First-principles data

- Ca4Ga3Sn [Pmm2]: DFT-r2SCAN interband contribution to ε$_2$ at 0.5 eV 19, interband contribution to ε$_2$ at 0.75 eV 14, interband contribution to ε$_2$ at 1 eV 15, interband contribution to ε$_2$ at 1.25 eV 20, interband contribution to ε$_2$ at 1.5 eV 17, interband contribution to ε$_2$ at 2 eV 17